When the reaction H2O* + Cl* → HCl* + OH* on Cu(111) is calculated with rev-vdW-DF2 (remark: not checked against measurements), the ΔE_r (each adsorbed species calculated separately) is 1.13 eV.
We ran r2SCAN+rVV10//rev-vdW-DF2 on the surface step CH3C(O)CC(CH2)O* + O* → CH3C(O)CC(CH)O* + OH* on the (211) face of iridium (remark: not checked against measurements) and found that its ΔE_r (each adsorbed species calculated separately) is -0.16 eV.
When the reaction Mo((CH3)3CN)* → Mo(CH3C(CH2)(CH3)N)* + H* on Si-terminated Mo3Si(110) is calculated with r2SCAN+rVV10//rev-vdW-DF2 (remark: this method puts whole depositions too far uphill), the ΔE_r (each adsorbed species calculated separately) is 0.55 eV.
When the dissociation of adsorbed RuO2 into adsorbed RuO and O on Ru(10-11) is calculated with RPBE//rev-vdW-DF2 (remark: this method puts whole depositions too far uphill), the ΔE_r (each adsorbed species calculated separately) is -0.18 eV.
We ran rev-vdW-DF2 on the elementary step CH3C* → CH3* + C* on the Al-terminated (110) surface of γ-phase TiAl (remark: not checked against measurements) and found that its ΔE_r (each adsorbed species calculated separately) is 0.38 eV.
We ran rev-vdW-DF2//r2SCAN+rVV10 on the reaction MoO2Cl2 → MoO2Cl* + Cl* on clean amorphous HfO2 (A = 1.19 nm² per cell) (remark: not checked against measurements; one patch of a glass that a learned potential made; the path is probably at a poor site) and found that its E(adsorbed products) − E(separated reactants) is -2.39 eV.
When the reaction SiH2Br2* → SiH2Br* + Br* on Si-terminated tetragonal WSi2(112) is calculated with optB88-vdW//rev-vdW-DF2 (remark: not checked against measurements), the ΔE_r (each adsorbed species calculated separately) is -1.35 eV.
We ran optB88-vdW//rev-vdW-DF2 on the reaction acac* → CH3CCHC(CH3)O* + O* on Al/Sc-terminated Al3Sc(111) (acac: acetylacetonate) (remark: not checked against measurements) and found that its ΔE_r (each adsorbed species calculated separately) is -1.75 eV.
We ran optB88-vdW//rev-vdW-DF2 on CNH2* dissociation into NH2* and C* on Mo(111) (remark: not checked against measurements) and found that its ΔE_r (each adsorbed species calculated separately) is -0.64 eV.
We ran ωB97M-V//r2SCAN+rVV10 on the ligand transfer F* + Hacac → acac* + HF, which hands acac to a top La atom (originally bonded to 9 F) on LaF3(0001) (1.33 nm² cell) (remark: not checked against measurements; other bonds change too; the product has a lower form) and found that its energy of reaction between the separated reactants and the separated products is 0.23 eV and its reaction energy of the product desorption step is 0.69 eV.
We ran r2SCAN+rVV10//rev-vdW-DF2 on the reaction CH2C(O)CHC(C)O* → CH2C(O)CHCO* + C* on Co(0001) (remark: not checked against measurements; its magnetic state may differ from rev-vdW-DF2's) and found that its ΔE_r (each adsorbed species calculated separately) is 0.81 eV.
When the reaction O-H* + HfCl4 → O-HfCl3* + HCl at a full inhibitor layer of bis(dimethylamino)dimethylsilane (bound by SiMe2(NMe2)2 + H* → SiC4H12N* + C2H7N; 2.1 per nm²) on amorphous SiO2 with 4.1 OH per nm² (1.45 nm² cell) is calculated with optB88-vdW//r2SCAN+rVV10 (remark: not checked against measurements; one patch of a glass that a learned potential made; the slab has a lower form), the E(adsorbed products) − E(separated reactants) is -0.81 eV and the E(separated products) − E(separated reactants) is -0.36 eV.